DFT results

Task: estimate the r²SCANh result for La2PbSnO6 in R3.
Answer: calculated energy gap 3.8 eV

Q: What does HSE06 give for InAg2Br5 in Cmcm?
A: The calculated energy gap is 1.7 eV.